[r2SCAN on HSE06 geometries] c-Si, platinum–antimony defect pair (PtSi–SbSi), charge 0, spin 1/2, about Cs symmetry, nucleus: Sb with 3 Si at 2.52 to 2.53 Å and 1 Pt at 2.55 Å, part of the defect, 2.55 Å from the atom with the most spin (remark: the isotropic part lacks core polarization; in a test radical the isotropic part was over 25% off the all-electron value): isotropic ¹²¹Sb hyperfine coupling a = -83.2 MHz, axial ¹²¹Sb hyperfine coupling b (A∥ = a + 2b) = -2.11 MHz